First-principles data

defect complex of an oxygen vacancy and an added hydrogen atom near the a-SiO2/a-InGaZnO4 heterointerface, 5.6 Å deep in a-SiO2, measured from interface 1
functional: HISS
remark: one site in one model; shallow levels aren't counted; the passivant doesn't stay bonded at the defect; its depth differs with its charge
most stable defect charge state with the Fermi energy at the amorphous InGaZnO4 valence-band edge: 3 e
stable charge state at the CBM of amorphous InGaZnO4: 1 e

an O vacancy with added S near the interface of amorphous Al2O3 on amorphous InGaZnO4, 0.4 Å into the amorphous Al2O3 from interface 2
functional: HSE06 hybrid DFT
remark: one site in one model; shallow levels aren't counted; includes a wider rearrangement of the stack; its depth differs with its charge
most stable defect charge state with the Fermi energy at the amorphous InGaZnO4 valence-band edge: 4 e
stable charge state at the CBM of amorphous InGaZnO4: 0.00 e